At the HSE06 ΔSCF on r2SCAN+rVV10 geometries level, a surface Si atom (bonded to 3 Si, and to Ru of the adsorbate; 4.4 Å below the adsorbate-free surface's top heavy atom) beside reacted RuO4 (split into ORu (on Si) and 3 × O (on Si)) on Si(100)-(2×1), with one NH2 and one H on each dimer, and every NH2 on the same side of the row (coverage 0.85 per nm²) (remark: its lab check passed, but had no case like this; other products may be lower) shows an EB(Si 2p3/2) (adsorbate-free surface E_vac = 0, calibrated to one experimental line) of 103.42 eV and a Si 2p3/2 core-level shift with respect to the substrate line of 0.07 eV.